Simulation summary

At the r²SCAN+D3(BJ) level, KRb3SeSO6 (P3m1) shows a highest Gamma-point phonon wavenumber of the calculated cell of 959.5 1/cm. According to vdW-DF2, CaCuO2 (C2/m) (on the lattice of CaAuO2) has a highest Gamma-point phonon wavenumber of the calculated cell of 461.5 1/cm. According to DFT (r2SCAN), MnAl2Te4 (I-42m) (+3.38% shear strain between [001] and [110]) has a highest Gamma-point phonon wavenumber of the calculated cell of 366.3 1/cm, a largest on-site spin moment of 4.485 μB, a strain energy E<sub>s</sub> of 2.182 meV per atom and a shearing stress of 0.648 GPa. According to DFT (LDA), Bi<sub>4</sub>O<sub>4</sub>TeS (Cmmm) has a highest Gamma-point phonon wavenumber of the calculated cell of 478.8 1/cm. At the DFT-PBEsol level, PdIn2 (Fm-3m) shows a highest Gamma-point phonon wavenumber of the calculated cell of 172.5 1/cm, a Hill-averaged Poisson ratio of 0.366, a polycrystalline longitudinal elastic wave velocity v<sub>l</sub> of 3.833 km s⁻¹, a polycrystalline shear wave velocity of 1.760 km s⁻¹ and an elastic Debye temperature θ<sub>D</sub> of 212.6 K. According to MACE-MPA-0+D3(BJ) (machine-learned potential), indium(II) telluride (InTe) (Cm) has a highest Gamma-point phonon wavenumber of the calculated cell of 196.0 1/cm. According to DFT (r2SCAN), WLiNa<sub>2</sub>O<sub>3</sub>F<sub>3</sub> (R3) has a highest Gamma-point phonon wavenumber of the calculated cell of 944.2 1/cm. At the MACE-MPA-0 (machine-learned potential) level, GaCu<sub>2</sub>Sr (C2/m) shows a highest Gamma-point phonon wavenumber of the calculated cell of 208.6 1/cm. At the SevenNet-l3i5 (machine-learned potential) level, Ti<sub>3</sub>Ba<sub>2</sub>O<sub>8</sub> (C2/m) shows a highest Gamma-point phonon wavenumber of the calculated cell of 652.0 1/cm. According to hybrid DFT (HSE06), ScFe<sub>2</sub>WN (P4/mmm) (remark: doubtful) has a highest Gamma-point phonon wavenumber of the calculated cell of 750.1 1/cm. According to PET-OMat-S (machine-learned potential), VIrO4 (Cmmm) has a highest Gamma-point phonon wavenumber of the calculated cell of 671.2 1/cm. According to DFT (r2SCAN), Li<sub>4</sub>PoTe (P4/mmm) has a highest Gamma-point phonon wavenumber of the calculated cell of 390.4 1/cm and a ΔH<sub>mix</sub> relative to Li<sub>2</sub>Po (Fm-3m) and Li<sub>2</sub>Te (Fm-3m) of 2.127 meV per atom. According to DFT-PBEsol, cubic lanthanum aluminium oxide has a highest Gamma-point phonon wavenumber of the calculated cell of 780.4 1/cm. According to DFT (r2SCAN), Sc4Au4Sn3Ge (P-43m) has a highest Gamma-point phonon wavenumber of the calculated cell of 242.0 1/cm and a ΔH<sub>mix</sub> relative to ScAuSn (F-43m) and ScAuGe (F-43m) of 10.41 meV per atom. At the DFT-PBEsol level, AuKC<sub>2</sub> (P4/mmm) shows a highest Gamma-point phonon wavenumber of the calculated cell of 1990 1/cm. According to PET-OMat-S (machine-learned potential), ZnCo<sub>2</sub>V (I4/mmm) has a highest Gamma-point phonon wavenumber of the calculated cell of 274.1 1/cm. At the rigid-ion Morse (force field) level, MnO (R3m) (on the lattice of CoO) shows a highest Gamma-point phonon wavenumber of the calculated cell of 657.7 1/cm. At the DFT (r2SCAN) level, Cd<sub>3</sub>ZnS<sub>4</sub> (P-43m) shows a highest Gamma-point phonon wavenumber of the calculated cell of 299.1 1/cm and a ΔH<sub>mix</sub> relative to ZnS (F-43m) and CdS (F-43m) of 11.22 meV per atom. At the DFT-PBEsol level, Al<sub>2</sub>MnNb (Imm2) shows a highest Gamma-point phonon wavenumber of the calculated cell of 400.2 1/cm. According to PET-MAD-S 1.6 (machine-learned potential), SnCdSc (Cmcm) has a highest Gamma-point phonon wavenumber of the calculated cell of 233.2 1/cm. According to BEEF-vdW, Al<sub>2</sub>AgLiTe<sub>3</sub>Se (Cm) has a highest Gamma-point phonon wavenumber of the calculated cell of 368.4 1/cm and a ΔH<sub>mix</sub> relative to LiAgAl<sub>2</sub>Se<sub>4</sub> (I-42m) and LiAgAl<sub>2</sub>Te<sub>4</sub> (I-42m) of 8.076 meV per atom. At the r²SCAN+D4 level, copper aluminium disulphide (CuAlS<sub>2</sub>) (P4<sub>2</sub>/m) shows a highest Gamma-point phonon wavenumber of the calculated cell of 517.0 1/cm. According to DFT (r2SCAN), AgKCsSb (Ama2) has a highest Gamma-point phonon wavenumber of the calculated cell of 187.9 1/cm and a ΔH<sub>mix</sub> relative to K<sub>2</sub>AgSb (Cmcm) and Cs<sub>2</sub>AgSb (Cmcm) of 23.78 meV per atom. At the hybrid DFT (HSE06) level, SrYAgSeTe2 (Cmcm) shows a highest Gamma-point phonon wavenumber of the calculated cell of 173.5 1/cm. According to PET-MAD-S 1.6 (machine-learned potential), Zn<sub>2</sub>CaSiGe (Cmcm) has a highest Gamma-point phonon wavenumber of the calculated cell of 360.8 1/cm. At the hybrid DFT (HSE06) level, Lu4O4H3F (Pm) shows a highest Gamma-point phonon wavenumber of the calculated cell of 1125 1/cm and a ΔH<sub>mix</sub> relative to LuOH (R-3m) and LuOF (R-3m) of 8.067 meV per atom. At the PET-OMat-S (machine-learned potential) level, Bi<sub>2</sub>RuFeLa<sub>6</sub> (R3m) shows a highest Gamma-point phonon wavenumber of the calculated cell of 186.9 1/cm. At the DFT (r2SCAN) level, Co<sub>4</sub>NbTa<sub>3</sub>Si<sub>4</sub> (P-43m) shows a highest Gamma-point phonon wavenumber of the calculated cell of 381.0 1/cm and a ΔH<sub>mix</sub> relative to NbCoSi (F-43m) and TaCoSi (F-43m) of -0.154 meV per atom. At the DFT-PBEsol level, Hg<sub>3</sub>MgTe<sub>4</sub> (P-43m) shows a highest Gamma-point phonon wavenumber of the calculated cell of 240.6 1/cm and a ΔH<sub>mix</sub> relative to HgTe (F-43m) and MgTe (F-43m) of 12.73 meV per atom. At the r²SCAN+D3(BJ) level, LaSeAt (R-3m) shows a highest Gamma-point phonon wavenumber of the calculated cell of 179.4 1/cm. At the PET-MAD-S 1.6 (machine-learned potential) level, InBi<sub>2</sub>Te<sub>2</sub>Se<sub>2</sub>Cl (Cm) shows a highest Gamma-point phonon wavenumber of the calculated cell of 185.6 1/cm. At the PET-OMat-S (machine-learned potential) level, TiHfZn<sub>2</sub>N<sub>4</sub> (P2/m) shows a highest Gamma-point phonon wavenumber of the calculated cell of 656.5 1/cm.